PBEsol (partly with r2SCAN force constants) + T-matrix and Boltzmann transport gives Mg on Al's site in zinc-blende AlP [F-43m] (charge -1, no free-carrier scattering, 1e20 defects/cm³) (remark: the same calculation in r2SCAN missed its lab check on dopants that give free carriers) a mean phonon-defect scattering rate at 1 THz (mass perturbation only) of 0.00042 ns⁻¹, a mean phonon-defect scattering rate at 1.5 THz (mass perturbation only) of 0.0024 ns⁻¹, a mean phonon-defect scattering rate at 2 THz (mass perturbation only) of 0.0091 ns⁻¹, a mean phonon-defect scattering rate at 3 THz (mass perturbation only) of 0.10 ns⁻¹, a mean phonon-defect scattering rate at 4 THz (mass perturbation only) of 0.53 ns⁻¹ and a mean phonon-defect scattering rate at 6 THz (mass perturbation only) of 0.75 ns⁻¹. HSE06 (partly with r2SCAN force constants) + T-matrix and Boltzmann transport predicts that a Li-for-Al substitution in aluminum nitride (defect charge -2, concentration 1e20 cm⁻³, carrier-phonon scattering not included) (remark: the same calculation in r2SCAN missed its lab check on dopants that give free carriers) has a mean phonon-defect scattering rate at 2 THz (mass perturbation only) of 0.060 ns⁻¹, a mean phonon-defect scattering rate at 3 THz (mass perturbation only) of 0.29 ns⁻¹, a mean phonon-defect scattering rate at 4 THz (mass perturbation only) of 0.88 ns⁻¹, a mean phonon-defect scattering rate at 6 THz (mass perturbation only) of 4.2 ns⁻¹, a mean phonon-defect scattering rate at 8 THz (mass perturbation only) of 22 ns⁻¹ and a mean phonon-defect scattering rate at 12 THz (mass perturbation only) of 82 ns⁻¹. r2SCAN + T-matrix and Boltzmann transport gives Sn on Zn's site in wurtzite ZnO [P63mc] (charge +2, no free-carrier scattering, 1e20 defects/cm³) (remark: this method missed its lab check on dopants that give free carriers; the change in the bonds probably reaches beyond the atoms calculated) a mean phonon-defect scattering rate at 1.5 THz (mass perturbation only) of 0.93 ns⁻¹, a mean phonon-defect scattering rate at 2 THz (mass perturbation only) of 5.0 ns⁻¹, a mean phonon-defect scattering rate at 3 THz (mass perturbation only) of 22 ns⁻¹ and a mean phonon-defect scattering rate at 4 THz (mass perturbation only) of 16 ns⁻¹. r2SCAN + T-matrix and Boltzmann transport predicts that Mg on Ge's site in zinc-blende GeSi [F-43m] (ordered model, neutral, 2 unpaired electrons, 1e20 defects/cm³) (remark: this method missed its lab check; leaves out scattering by the defect's spin or reorientation; the change in the bonds probably reaches beyond the atoms calculated; rough, as its electronic state depends on the k-points; the real, disordered material conducts heat much less well; sensitive to a small gap between the defect's levels) has a mean phonon-defect scattering rate at 0.5 THz (mass perturbation only) of 0.0042 ns⁻¹, a mean phonon-defect scattering rate at 1 THz (mass perturbation only) of 0.068 ns⁻¹, a mean phonon-defect scattering rate at 1.5 THz (mass perturbation only) of 0.35 ns⁻¹, a mean phonon-defect scattering rate at 2 THz (mass perturbation only) of 1.2 ns⁻¹, a mean phonon-defect scattering rate at 3 THz (mass perturbation only) of 11 ns⁻¹ and a mean phonon-defect scattering rate at 4 THz (mass perturbation only) of 45 ns⁻¹. PBEsol (partly with r2SCAN force constants) + T-matrix and Boltzmann transport predicts that substitutional vanadium in diamond (carbon) (1E20 defects/cm3 of charge +1, V relaxes away from the ideal site, phonon scattering by carriers not included) (remark: the same calculation in r2SCAN missed its lab check on dopants that give free carriers; from a small supercell, whose images affect the defect strongly) has a mean phonon-defect scattering rate at 4 THz (mass perturbation only) of 0.58 ns⁻¹, a mean phonon-defect scattering rate at 6 THz (mass perturbation only) of 4.2 ns⁻¹, a mean phonon-defect scattering rate at 8 THz (mass perturbation only) of 25 ns⁻¹, a mean phonon-defect scattering rate at 12 THz (mass perturbation only) of 330 ns⁻¹, a mean phonon-defect scattering rate at 16 THz (mass perturbation only) of 89 ns⁻¹ and a mean phonon-defect scattering rate at 24 THz (mass perturbation only) of 75 ns⁻¹. PBEsol (partly with r2SCAN force constants) + T-matrix and Boltzmann transport gives a Cl-for-As substitution in gallium arsenide (neutral, Cl relaxed off-center, defect concentration 1 × 10²⁰ cm⁻³) (remark: the same calculation in r2SCAN missed its lab check; rough, as an atom is too loosely held to be harmonic) a mean phonon-defect scattering rate at 0.5 THz (mass perturbation only) of 0.0042 ns⁻¹, a mean phonon-defect scattering rate at 1 THz (mass perturbation only) of 0.077 ns⁻¹, a mean phonon-defect scattering rate at 1.5 THz (mass perturbation only) of 0.56 ns⁻¹, a mean phonon-defect scattering rate at 2 THz (mass perturbation only) of 3.3 ns⁻¹, a mean phonon-defect scattering rate at 3 THz (mass perturbation only) of 10 ns⁻¹ and a mean phonon-defect scattering rate at 4 THz (mass perturbation only) of 2.9 ns⁻¹. r2SCAN + T-matrix and Boltzmann transport gives a Mo-for-C substitution in 4H-silicon carbide (4H, 1×10²⁰ cm⁻³ of neutral Mo_C(h), relaxed off-center, Mo_i–V_C-like) (remark: this method missed its lab check) a mean phonon-defect scattering rate at 2 THz (mass perturbation only) of 0.78 ns⁻¹, a mean phonon-defect scattering rate at 3 THz (mass perturbation only) of 5.5 ns⁻¹, a mean phonon-defect scattering rate at 4 THz (mass perturbation only) of 31 ns⁻¹, a mean phonon-defect scattering rate at 6 THz (mass perturbation only) of 360 ns⁻¹, a mean phonon-defect scattering rate at 8 THz (mass perturbation only) of 93 ns⁻¹ and a mean phonon-defect scattering rate at 12 THz (mass perturbation only) of 71 ns⁻¹. HSE06 (partly with r2SCAN force constants) + T-matrix and Boltzmann transport predicts that a Mn-for-Si substitution in β-silicon nitride (charge state -2, 5 unpaired electrons, free-carrier scattering neglected, defect concentration 1 × 10²⁰ cm⁻³) (remark: the same calculation in r2SCAN missed its lab check on dopants that give free carriers; leaves out scattering by the defect's spin or reorientation; this method makes the pure crystal's conductivity far too high) has a mean phonon-defect scattering rate at 2 THz (mass perturbation only) of 0.13 ns⁻¹, a mean phonon-defect scattering rate at 3 THz (mass perturbation only) of 0.96 ns⁻¹, a mean phonon-defect scattering rate at 4 THz (mass perturbation only) of 2.7 ns⁻¹, a mean phonon-defect scattering rate at 6 THz (mass perturbation only) of 26 ns⁻¹, a mean phonon-defect scattering rate at 8 THz (mass perturbation only) of 43 ns⁻¹ and a mean phonon-defect scattering rate at 12 THz (mass perturbation only) of 33 ns⁻¹. PBEsol (partly with r2SCAN force constants) + T-matrix and Boltzmann transport gives a Ta-for-In substitution in indium gallium zinc oxide [R3m] (ordered structure, +2 charge state, defect concentration 1×10²⁰ cm⁻³, electron-phonon scattering neglected) (remark: the same calculation in r2SCAN missed its lab check on dopants that give free carriers; the real, disordered material conducts heat much less well) a mean phonon-defect scattering rate at 0.5 THz (mass perturbation only) of 0.0057 ns⁻¹, a mean phonon-defect scattering rate at 1 THz (mass perturbation only) of 0.10 ns⁻¹, a mean phonon-defect scattering rate at 1.5 THz (mass perturbation only) of 0.73 ns⁻¹, a mean phonon-defect scattering rate at 2 THz (mass perturbation only) of 9.3 ns⁻¹, a mean phonon-defect scattering rate at 3 THz (mass perturbation only) of 14 ns⁻¹ and a mean phonon-defect scattering rate at 4 THz (mass perturbation only) of 21 ns⁻¹. HSE06 (partly with r2SCAN force constants) + T-matrix and Boltzmann transport gives a Mo-for-Al substitution in alpha-alumina (neutral defect with 3 unpaired electrons, concentration 1 × 10²⁰ cm⁻³) (remark: the same calculation in r2SCAN missed its lab check; leaves out scattering by the defect's spin or reorientation) a mean phonon-defect scattering rate at 2 THz (mass perturbation only) of 0.61 ns⁻¹, a mean phonon-defect scattering rate at 3 THz (mass perturbation only) of 4.7 ns⁻¹, a mean phonon-defect scattering rate at 4 THz (mass perturbation only) of 32 ns⁻¹, a mean phonon-defect scattering rate at 6 THz (mass perturbation only) of 190 ns⁻¹, a mean phonon-defect scattering rate at 8 THz (mass perturbation only) of 80 ns⁻¹ and a mean phonon-defect scattering rate at 12 THz (mass perturbation only) of 41 ns⁻¹. HSE06 (partly with r2SCAN force constants) + T-matrix and Boltzmann transport gives a H-for-O substitution in magnesium oxide (defect charge +1, concentration 1e20 cm⁻³, carrier-phonon scattering not included) (remark: the same calculation in r2SCAN missed its lab check on dopants that give free carriers) a mean phonon-defect scattering rate at 2 THz (mass perturbation only) of 0.030 ns⁻¹, a mean phonon-defect scattering rate at 3 THz (mass perturbation only) of 0.14 ns⁻¹, a mean phonon-defect scattering rate at 4 THz (mass perturbation only) of 0.37 ns⁻¹, a mean phonon-defect scattering rate at 6 THz (mass perturbation only) of 1.2 ns⁻¹, a mean phonon-defect scattering rate at 8 THz (mass perturbation only) of 1.5 ns⁻¹ and a mean phonon-defect scattering rate at 12 THz (mass perturbation only) of 16 ns⁻¹. r2SCAN + T-matrix and Boltzmann transport gives substitutional O in germanium (spin-1/2 defects of charge -1 at 1×10²⁰ cm⁻³, off-site O in a vacancy-interstitial-type geometry, free-carrier scattering omitted) (remark: this method missed its lab check on dopants that give free carriers; leaves out scattering by the defect's spin or reorientation; rough, as an atom is too loosely held to be harmonic) a mean phonon-defect scattering rate at 0.5 THz (mass perturbation only) of 0.0064 ns⁻¹, a mean phonon-defect scattering rate at 1 THz (mass perturbation only) of 0.11 ns⁻¹, a mean phonon-defect scattering rate at 1.5 THz (mass perturbation only) of 0.61 ns⁻¹, a mean phonon-defect scattering rate at 2 THz (mass perturbation only) of 3.6 ns⁻¹, a mean phonon-defect scattering rate at 3 THz (mass perturbation only) of 23 ns⁻¹ and a mean phonon-defect scattering rate at 4 THz (mass perturbation only) of 32 ns⁻¹. r2SCAN + T-matrix and Boltzmann transport gives Ga on B's site in cubic BAs [F-43m] (neutral, 1e20 defects/cm³) (remark: this method missed its lab check) a mean phonon-defect scattering rate at 1.5 THz (mass perturbation only) of 0.16 ns⁻¹, a mean phonon-defect scattering rate at 2 THz (mass perturbation only) of 0.58 ns⁻¹, a mean phonon-defect scattering rate at 3 THz (mass perturbation only) of 5.0 ns⁻¹, a mean phonon-defect scattering rate at 4 THz (mass perturbation only) of 37 ns⁻¹, a mean phonon-defect scattering rate at 6 THz (mass perturbation only) of 23 ns⁻¹ and a mean phonon-defect scattering rate at 8 THz (mass perturbation only) of 14 ns⁻¹. PBEsol (partly with r2SCAN force constants) + T-matrix and Boltzmann transport predicts that a La-for-Ga substitution in monoclinic gallium oxide (octahedral Ga position, charge q = 0, defect density 1e20 cm⁻³) (remark: the same calculation in r2SCAN missed its lab check; the longest shear waves are probably too slow) has a mean phonon-defect scattering rate at 1 THz (mass perturbation only) of 0.10 ns⁻¹. HSE06 (partly with r2SCAN force constants) + T-matrix and Boltzmann transport predicts that a S-for-P substitution in zinc-blende boron phosphide [F-43m] (defect charge +1, concentration 1e20 cm⁻³, carrier-phonon scattering not included) (remark: the same calculation in r2SCAN missed its lab check on dopants that give free carriers) has a mean phonon-defect scattering rate at 1.5 THz (mass perturbation only) of 4.1e-05 ns⁻¹, a mean phonon-defect scattering rate at 2 THz (mass perturbation only) of 0.00013 ns⁻¹, a mean phonon-defect scattering rate at 3 THz (mass perturbation only) of 0.00073 ns⁻¹, a mean phonon-defect scattering rate at 4 THz (mass perturbation only) of 0.0026 ns⁻¹, a mean phonon-defect scattering rate at 6 THz (mass perturbation only) of 0.022 ns⁻¹ and a mean phonon-defect scattering rate at 8 THz (mass perturbation only) of 0.13 ns⁻¹. HSE06 (partly with r2SCAN force constants) + T-matrix and Boltzmann transport predicts that substitutional N in silicon (1E20 defects/cm3 of charge -1, N relaxes away from the ideal site, phonon scattering by carriers not included) (remark: the same calculation in r2SCAN missed its lab check on dopants that give free carriers; from a small supercell, whose images affect the defect strongly) has a mean phonon-defect scattering rate at 1 THz (mass perturbation only) of 0.0064 ns⁻¹, a mean phonon-defect scattering rate at 1.5 THz (mass perturbation only) of 0.033 ns⁻¹, a mean phonon-defect scattering rate at 2 THz (mass perturbation only) of 0.11 ns⁻¹, a mean phonon-defect scattering rate at 3 THz (mass perturbation only) of 0.75 ns⁻¹, a mean phonon-defect scattering rate at 4 THz (mass perturbation only) of 4.6 ns⁻¹ and a mean phonon-defect scattering rate at 6 THz (mass perturbation only) of 17 ns⁻¹. HSE06 (partly with r2SCAN force constants) + T-matrix and Boltzmann transport predicts that S on N's site in wurtzite GaN [P63mc] (charge +1, no free-carrier scattering, 1e20 defects/cm³) (remark: the same calculation in r2SCAN missed its lab check on dopants that give free carriers) has a mean phonon-defect scattering rate at 1 THz (mass perturbation only) of 0.0028 ns⁻¹, a mean phonon-defect scattering rate at 1.5 THz (mass perturbation only) of 0.014 ns⁻¹, a mean phonon-defect scattering rate at 2 THz (mass perturbation only) of 0.046 ns⁻¹, a mean phonon-defect scattering rate at 3 THz (mass perturbation only) of 0.25 ns⁻¹, a mean phonon-defect scattering rate at 4 THz (mass perturbation only) of 1.0 ns⁻¹ and a mean phonon-defect scattering rate at 6 THz (mass perturbation only) of 1.3 ns⁻¹. r2SCAN + T-matrix and Boltzmann transport predicts that a Ge-for-In substitution in cubic indium oxide (In position of site symmetry S6, defect charge +1, defect density 1E20/cm³, electron-phonon scattering not included) (remark: this method missed its lab check on dopants that give free carriers) has a mean phonon-defect scattering rate at 0.5 THz (mass perturbation only) of 0.0021 ns⁻¹, a mean phonon-defect scattering rate at 1 THz (mass perturbation only) of 0.033 ns⁻¹, a mean phonon-defect scattering rate at 1.5 THz (mass perturbation only) of 0.17 ns⁻¹, a mean phonon-defect scattering rate at 2 THz (mass perturbation only) of 0.60 ns⁻¹, a mean phonon-defect scattering rate at 3 THz (mass perturbation only) of 6.7 ns⁻¹ and a mean phonon-defect scattering rate at 4 THz (mass perturbation only) of 15 ns⁻¹. HSE06 (partly with r2SCAN force constants) + T-matrix and Boltzmann transport predicts that a P-for-As substitution in aluminum arsenide (neutral, defect concentration 1 × 10²⁰ cm⁻³) (remark: the same calculation in r2SCAN missed its lab check) has a mean phonon-defect scattering rate at 0.5 THz (mass perturbation only) of 0.0053 ns⁻¹, a mean phonon-defect scattering rate at 1 THz (mass perturbation only) of 0.089 ns⁻¹, a mean phonon-defect scattering rate at 1.5 THz (mass perturbation only) of 0.48 ns⁻¹, a mean phonon-defect scattering rate at 2 THz (mass perturbation only) of 1.8 ns⁻¹, a mean phonon-defect scattering rate at 3 THz (mass perturbation only) of 15 ns⁻¹ and a mean phonon-defect scattering rate at 4 THz (mass perturbation only) of 41 ns⁻¹. r2SCAN + T-matrix and Boltzmann transport gives a Sb-for-In substitution in indium phosphide (neutral, defect concentration 1 × 10²⁰ cm⁻³) (remark: this method missed its lab check) a mean phonon-defect scattering rate at 0.5 THz (mass perturbation only) of 0.00019 ns⁻¹, a mean phonon-defect scattering rate at 1 THz (mass perturbation only) of 0.0046 ns⁻¹, a mean phonon-defect scattering rate at 1.5 THz (mass perturbation only) of 0.060 ns⁻¹, a mean phonon-defect scattering rate at 2 THz (mass perturbation only) of 0.44 ns⁻¹ and a mean phonon-defect scattering rate at 3 THz (mass perturbation only) of 0.40 ns⁻¹.